First-principles data

[PBE0-D3(BJ) on r2SCAN+rVV10 geometries] glassy Al2SiO5, one Ne atom (remark: not checked against measurements; a learned potential made the glass; in some cells counted from a lower form of the glass): barrier to diffusion (highest point of the easiest path through the glass, relative to the lowest site, median over 5 cells) = 1.65 eV
[HSE06] amorphous indium hafnium oxide (In:Hf = 5:1 in atomic ratio) with interstitial hydrogen (remark: a learned potential made the glass; not checked against measurements; some of its traps are shallow in r2SCAN, and may ionise in a larger cell): standard deviation over sites of the energy as a hydroxyl beside two trapped electrons less that as a hydride (charge -1) = 0.40 eV
[r2SCAN+rVV10] bare Mo(110), surface Mo atom (bonded to 10 Mo, and to Br of the adsorbate; level with the adsorbate-free surface's top heavy atom; one of 6 alike) beside intact adsorbed TiBr4, coverage 0.89 per nm² (remark: partly dissociated, with a bond stretched by over 18%; at best metastable, as a reacted form is lower): shortest bond length Mo-Mo = 2.66 Å, longest bond length Mo-Mo = 3.17 Å, bond length Mo-Br (to the adsorbate) = 2.84 Å
[r2SCAN] amorphous InGaZnO4 (cooled at 3 K/ps), Ga atom (bonded to 4 O; 3.78 Å from the defect) at an O vacancy (charge 0; the missing O was bonded to 2 In and 1 Ga; nearest metals In at 1.4 Å, In at 2.3 Å, Ga at 2.4 Å, In at 3.1 Å and Zn at 3.2 Å) (remark: not checked against measurements; a learned potential made the glass; with the core hole its sign may differ): initial-state Ga 1s binding-energy shift (relative to its element's mean in the defect-free film) = 0.27 eV, initial-state Ga 1s binding-energy shift (relative to the same atom without the defect) = 0.13 eV
[r2SCAN] amorphous In-Ga mixed oxide with a molar In-to-Ga ratio of 2:1, O atom (bonded to 1 In and 2 Ga; 3.30 Å from the defect) at interstitial H (charge +1; as a hydroxyl; nearest metals In at 2.5 Å, In at 2.7 Å, In at 2.7 Å, In at 2.8 Å and In at 2.9 Å) (remark: not checked against measurements; a learned potential made the glass; without the cell's charged background, about 0.2 eV higher per unit of positive charge; with the core hole its sign may differ): initial-state O 1s binding-energy shift (relative to its element's mean in the defect-free film) = 0.46 eV, initial-state O 1s binding-energy shift (relative to the same atom without the defect) = 0.10 eV
[LAK on r2SCAN geometries] amorphous Ga-Zn mixed oxide with a molar Ga-to-Zn ratio of 1:2, O atom (bonded to 2 Ga and 1 Zn; 3.98 Å from the defect) at an O vacancy (charge +2; the missing O was bonded to 2 Ga and 1 Zn; nearest metals Zn at 2.8 Å, Ga at 2.9 Å, Ga at 3.0 Å, Zn at 3.0 Å and Ga at 3.3 Å) (remark: such values missed their lab check; a learned potential made the glass; includes a lasting rearrangement of the glass): quadrupole coupling C_Q of ¹⁷O = 5.34 MHz
[r2SCAN with half a core hole] amorphous phase of In-Ga-Zn-O with 1:2:1 cation stoichiometry, O atom (neighbours Ga at 1.84 Å (which has 5 O), Ga at 1.86 Å (4 O), In at 2.15 Å (5 O)), defect-free, quenched sample 6, 1 eV broadening, energy scale calibrated to ZnO's measured peak (remark: not checked against measurements; a learned potential made the glass): peak cross-section of the O K-edge absorption (1st of 3 peaks) = 0.73 Mb, peak cross-section of the O K-edge absorption (2nd of 3 peaks) = 1.30 Mb, peak cross-section of the O K-edge absorption (3rd of 3 peaks) = 0.36 Mb
[LAK on r2SCAN geometries] amorphous phase of In-Ga-Zn-O with 3:1:1 cation stoichiometry, O atom (bonded to 3 In and 1 Zn; 2.63 Å from the defect) at an O vacancy holding two H (charge 0; as two H on metals; the missing O was bonded to 3 In and 1 Zn; nearest metals In at 2.1 Å, In at 2.1 Å, Zn at 2.3 Å, In at 2.5 Å and Zn at 2.9 Å) (remark: such values missed their lab check; a learned potential made the glass): quadrupole coupling C_Q of ¹⁷O = 1.23 MHz